Simulation summary

DFT-r2SCAN gives SnAuY [P63mc] (remark: metallic, and in good metals electrons carry most of the heat) an electronic thermal conductivity by Wiedemann Franz at 300 K of 15 W/(m K), a bulk over shear modulus of 1.83, a longitudinal sound speed of 3.96 km/s, a transverse sound speed of 2.23 km/s, a mean sound speed of 2.48 km/s, a Debye temperature of 257 K and a minimum lattice thermal conductivity of 0.57 W/(m K).
DFT-r2SCAN gives Pt2Ti4O [Fd-3m] a formation energy of -1.47 eV per atom.